Simulation summary

We ran RPBE//rev-vdW-DF2 on AlCpI adsorbed on Al-terminated Ni2Al3(10-11) (remark: the same calculation in rev-vdW-DF2 missed its lab check) and found that its ΔEf [Al(s), CH4(g), HI(g), H2(g) reference] is 4.79 eV.
When the reaction of [Hf(OH)6]²⁻ with C3H6O3 in water to give [Hf(C3H4O3)(OH)4]²⁻ plus 2 H2O (ligand, in any protonation state: L-lactate) is calculated with ωB97M-V/SMD//B3LYP-D4 with 12 explicit outer waters (remark: not checked against measurements, and ωB97M-V/SMD's mean absolute error on binding constants is 2.5 log units; a structure keeps a stray imaginary mode), the log_10 K (25 °C) is 10.9 and the standard-state reaction Gibbs free energy (25 °C) is -62.3 kJ mol⁻¹.
We ran PBEsol on random substitution of aluminum by vanadium in RuAl (Pm-3m) (defect-to-lattice-site ratio 2.8:100, corresponding to 6% of the aluminum positions) and found that its density of states at the Fermi level is 0.76 states/(eV atom).
When gaseous TaCl(OH) (name: chloro(hydroxo)tantalum) is calculated with G0W0@ωB97X-D3(BJ)//ωB97X-D3(BJ) (remark: not checked against measurements; a ground state's spin is unsure), the binding energy of the occupied level numbered 1 from the HOMO, degenerate sets counted once is 7.4 eV, the binding energy of the occupied level numbered 2 from the HOMO, degenerate sets counted once is 8.4 eV, the binding energy of the occupied level numbered 3 from the HOMO, degenerate sets counted once is 11.8 eV, the binding energy of the occupied level numbered 4 from the HOMO, degenerate sets counted once is 12.7 eV, the binding energy of the occupied level numbered 5 from the HOMO, degenerate sets counted once is 13.0 eV and the binding energy of the occupied level numbered 6 from the HOMO, degenerate sets counted once is 18.0 eV.